(110)-oriented K<sub>2</sub>GeF<sub>6</sub> surface (#225), 8.7 Å film; r2SCAN+D3(BJ); ionization potential: 9.06 eV
ZrPbO4 (I41/a), (110) surface, 5.5 Å film; HSE; ionization potential: 6.82 eV
CuSe2Cl (P21/c), sheet, 2 layers; PBEsol+D3; ionization potential: 5.55 eV
potassium lithium antimonide (KLi<sub>2</sub>Sb) (#59), (010) surface, 14.0 Å film; GGA-PBEsol; ionization potential: 3.02 eV